amorphous HfO2 surface at a coverage of 6.7 OH per nm², surface Hf atom (bonded to 6 O, and to Cl of the adsorbate; 3.1 Å below the adsorbate-free surface's top heavy atom) beside intact adsorbed SiCl4, at a coverage of 0.84/nm²; HSE06 ΔSCF on r2SCAN+rVV10 geometries (remark: its lab check passed, but had no case like this; one small patch, and a learned potential made the glass; at best metastable, as a reacted form is lower; less sure for a transition metal in a compound); Hf 4f7/2 binding energy shift relative to the substrate peak: 0.60 eV
amorphous SiO2 with 4.1 Si-CH3 groups/nm², Hf atom (bonded to 4 Cl, and to 2 O of the surface) of intact adsorbed HfCl4, at a coverage of 0.69/nm²; PBEsol ΔSCF on r2SCAN+rVV10 geometries (remark: not checked against measurements; one small patch, and a learned potential made the glass; at best metastable, as a reacted form is lower; less sure for a transition metal in a compound); Hf 4f7/2 BE shift from Hf with 4 bonded Cl neighbors in HfCl4 vapor: -2.12 eV